First-principles data

3C-SiC (space group F-43m), O on C's site, 3C polytype, charge +1, spin 1/2, about Td symmetry by DD-PBE0 on HSE06 geometries (remark: the cell is far too small for this state) → spin population summed over all C atoms 0.20 electrons, spin population summed over all O atoms 0.02 electrons, spin population summed over all Si atoms 0.78 electrons